{"compound": "Cs3UPu2Se6", "space_group": "C2/m", "method": "r2SCAN+rVV10", "mean Bader atomic volume of cesium [Å³]": 38.0, "mean Bader atomic volume of uranium [Å³]": 22.7, "mean Bader atomic volume of plutonium [Å³]": 22.4, "mean Bader atomic volume of selenium [Å³]": 37.3}
{"compound": "MgZr5Sb3", "space_group": "P63/mcm", "method": "DFT (r2SCAN)", "bulk resistivity times mean free path along the axis where the product is largest [×10⁻¹⁶ Ω m²]": 29.4}
{"compound": "YMnPd6", "space_group": "P4/mmm", "method": "DFT (r2SCAN)", "remark": "metallic, and in good metals electrons carry most of the heat", "bulk-to-shear modulus ratio": 3.00, "speed of longitudinal sound waves [km/s]": 4.57, "sound velocity vT (shear mode) [km/s]": 2.20, "mean acoustic wave velocity [km/s]": 2.47, "characteristic Debye temperature Θ [K]": 292, "glass limit of κ_lat [W m-1 K-1]": 0.78}
{"compound": "PbMgO3", "space_group": "R3c", "method": "hybrid DFT (HSE06)", "computed band gap [eV]": 2.07}
{"compound": "Au2ZnAl", "space_group": "C2/m", "method": "DFT (r2SCAN)", "reflectivity for light of wavelength 450 nm [%]": 74, "reflectivity for light of wavelength 550 nm [%]": 74, "reflectivity for light of wavelength 633 nm [%]": 72, "reflectivity for light of wavelength 650 nm [%]": 72}
{"compound": "ScTiCu4Ga2", "space_group": "P4/mmm", "method": "DFT (r2SCAN)", "Vzz at the Sc nucleus [×10²¹ V/m²]": -0.01, "Vzz at the Ti nucleus [×10²¹ V/m²]": -0.06, "η of the EFG at Ti": 0.00, "absolute value of eQV_zz/h at the titanium nucleus [MHz]": 0.337, "highest ν_NQR(Ti) [MHz]": 0.072, "Vzz at the Cu nucleus [×10²¹ V/m²]": 0.29}
{"compound": "CsHo(SeO4)2", "space_group": "P-3", "method": "DFT (r2SCAN)", "Vzz at the Cs nucleus [×10²¹ V/m²]": 6.09, "η of the EFG at Cs": 0.00, "absolute value of eQV_zz/h at the cesium nucleus [MHz]": 0.505, "highest ν_NQR(Cs) [MHz]": 0.108, "Vzz at the Se nucleus [×10²¹ V/m²]": -6.31, "η of the EFG at Se": 0.00}
{"compound": "SrYAu2Ge2", "space_group": "P-3m1", "method": "DFT (r2SCAN)", "mean Bader atomic volume of strontium [Å³]": 19.6, "mean Bader atomic volume of yttrium [Å³]": 15.7, "mean Bader atomic volume of gold [Å³]": 28.1, "mean Bader atomic volume of germanium [Å³]": 24.2}
{"compound": "Sc5SbSe4", "space_group": "Immm", "method": "DFT (r2SCAN)", "reflectivity for light of wavelength 450 nm [%]": 25, "reflectivity for light of wavelength 550 nm [%]": 21, "reflectivity for light of wavelength 633 nm [%]": 25, "reflectivity for light of wavelength 650 nm [%]": 27}
{"compound": "Cr3Al4", "space_group": "I4/mmm", "method": "DFT (r2SCAN)", "remark": "metallic, and in good metals electrons carry most of the heat", "bulk-to-shear modulus ratio": 1.23, "speed of longitudinal sound waves [km/s]": 7.18, "sound velocity vT (shear mode) [km/s]": 4.48, "mean acoustic wave velocity [km/s]": 4.94, "characteristic Debye temperature Θ [K]": 613, "glass limit of κ_lat [W m-1 K-1]": 1.6}
{"compound": "KBaAuS2", "space_group": "P2/c", "method": "r2SCAN + SOC", "spin splitting ΔEVB [meV]": 0.00, "α (VB spin splitting) [eV Å]": 0.00, "conduction band spin-splitting energy [meV]": 0.00, "linear spin-splitting coefficient of the conduction band [eV Å]": 0.00}
{"compound": "Mo2Cr3C2", "space_group": "C2/m", "method": "DFT (r2SCAN)", "average partial charge on molybdenum by Bader partitioning [e]": 0.51, "average partial charge on chromium by Bader partitioning [e]": 0.68, "average partial charge on carbon by Bader partitioning [e]": -1.54}
{"compound": "Ba2AuIn2", "space_group": "Amm2", "method": "DFT (r2SCAN)", "occupation n_5p per Ba atom": 6.0, "occupied Ba 5p band centre relative to EF [eV]": -13.92, "occupation n_5d per Au atom": 9.8, "occupied Au 5d band centre relative to EF [eV]": -4.41, "occupation n_5s per In atom": 1.6, "occupied In 5s band centre relative to EF [eV]": -5.10}
{"compound": "La3Ni7Pd2", "space_group": "R-3m", "method": "DFT (r2SCAN)", "unscreened Drude plasma energy [eV]": 2.32, "lowest of the three principal unscreened plasma energies [eV]": 2.04, "energy of the lowest-lying plasmon [eV]": 10.85, "solar absorptance of an opaque sample [%]": 41, "daylight transmittance of a 10 nm film [%]": 19, "hyperbolic window width [eV]": 0.00}
{"compound": "PuNi", "space_group": "Cmcm", "method": "DFT (r2SCAN)", "unscreened Drude plasma energy [eV]": 4.00, "lowest of the three principal unscreened plasma energies [eV]": 3.42, "−ε1/ε2 at 633 nm": 0.04, "solar absorptance of an opaque sample [%]": 40, "daylight transmittance of a 10 nm film [%]": 19, "mean interband ε″ (800–2500 nm)": 38}
{"compound": "skutterudite CeOs4As12", "method": "DFT (r2SCAN)", "Os–As nearest-neighbor distance [Å]": 2.45, "Ce–As nearest-neighbor distance [Å]": 3.24}
{"compound": "WCr8", "space_group": "I4/mmm", "method": "DFT (r2SCAN)", "bulk modulus B [GPa]": 124}
{"compound": "KFeNbSe3", "space_group": "P21/m", "method": "DFT (r2SCAN)", "hole effective mass along the b axis [m_0]": 0.46, "hole effective mass at 2° from [101] [m_0]": 1.4, "hole effective mass at 6° from [10−1] [m_0]": 20}
{"compound": "CaAu8Ga2", "space_group": "C2/m", "method": "hybrid DFT (HSE06)", "computed band gap [eV]": 0.00}
{"compound": "Cr3O8", "space_group": "Pnnm", "method": "hybrid DFT (HSE06)", "computed band gap [eV]": 1.54}
{"compound": "CaMgP", "space_group": "I4/mmm", "method": "DFT (r2SCAN)", "real part of the dielectric function at 633 nm": 14, "imaginary part of the relative permittivity at 633 nm": 9.6}
{"compound": "NaEuS2", "space_group": "R-3m", "method": "DFT (r2SCAN)", "Vzz at the Na nucleus [×10²¹ V/m²]": -0.05, "η of the EFG at Na": 0.00, "absolute value of eQV_zz/h at the sodium nucleus [MHz]": 0.130, "highest ν_NQR(Na) [MHz]": 0.065, "Vzz at the S nucleus [×10²¹ V/m²]": 1.35, "η of the EFG at S": 0.00}
{"compound": "EuZn13", "space_group": "Fm-3c", "method": "DFT (r2SCAN)", "unscreened Drude plasma energy [eV]": 3.55, "energy of the lowest-lying plasmon [eV]": 11.65, "−ε1/ε2 at 633 nm": 0.12, "solar absorptance of an opaque sample [%]": 33, "daylight transmittance of a 10 nm film [%]": 10, "mean interband ε″ (800–2500 nm)": 51}
{"compound": "Na2ZnGe", "space_group": "Cmcm", "method": "DFT (r2SCAN)", "electronic DOS at the Fermi energy [per eV per atom]": 0.059}